First-principles data

1. O-deficient site (V_O) with 2 H added, close to the a-La$_2$O$_3$/a-SiO$_2$ interface, at a depth of 6.0 Å in amorphous SiO$_2$ from interface 1: hybrid DFT (HSE06) (remark: one site in one model; the passivant doesn't stay bonded at the defect; includes a wider rearrangement of the stack; an unsure charge correction; this method missed its lab check) E$_t$ − E$_v$ (+4/0), a-La$_2$O$_3$ 0.86 eV
2. hexagonal ruthenium (Ru) (P6$_3$/mmc), Cu_Ru + N_i defect complex, separated by 3.32 Å, 3 host atoms adjacent to both, 6 Ru around N, 96-site supercell: DFT (r2SCAN) relaxation volume difference ΔΩ$_{rel}$ (pair minus sum of isolated defects) -0.2 Å3, maximum host-atom displacement 0.13 Å, Bader charge on Cu 0.06 e, nearest Cu–Ru separation 2.63 Å, distance of the copper atom from its nominal lattice position 0.04 Å, Bader charge on N -1.09 e